Simulation summary

WC gives the CoLiF4(0 1 0) surface (P21/c) (slab thickness = 4.8 Å) (remark: not the ground state; doubtful: it includes the strain energy of another functional's geometry) a surface energy of 0.4 J/m². PBEsol gives Br_S (8-fold site) in Cu4KS3 (P4/mmm) (1 out of 12) a lattice constant a of 3.848 Å, a lattice constant c of 9.306 Å, a mean distance from the doped site to its 8 nearest neighbours of 2.794 Å and a change in volume per atom of 3.971 %. PBEsol gives a 2D form of Pt2Pd2TeSe3S4 (remark: doubtful) an electron affinity of 4.0 eV. r2SCAN predicts that Ni2GeSi (P21/m) (remark: doubtful: it includes the strain energy of another functional's geometry) has a formation energy of -0.4 eV per atom. PBEsol gives P_C in Si3CGe2 (P3m1) (at a (0001) biaxial strain of +2.25% (ordered structure's axes), site fraction 1/4) a substitution energy of -2.7 eV. rev-vdW-DF2 predicts that the chalcopyrite silver gallium disulfide(1 1 0) surface (slab thickness = 8.2 Å) has an ionization energy of 6.1 eV. r²SCAN+rVV10 predicts that GaInSe2 (Cm) (remark: doubtful: it relaxed to a cell whose proportions differ from the given one's by over 8%) has a formation energy of -0.6 eV per atom. r2SCAN predicts that GeSi4C (P3m1) (remark: doubtful: it includes the strain energy of another functional's geometry) has a formation energy of 0.3 eV per atom.